DFT results

Formula  Symmetry  Functional  avg. distance from Hf to its 11 NNs [Å]
HfTiRh2Si2  Pmn21  r²SCAN  2.852
orthorhombic Hf2 Mg3 Ni3 Zr1  Amm2  r²SCAN  2.933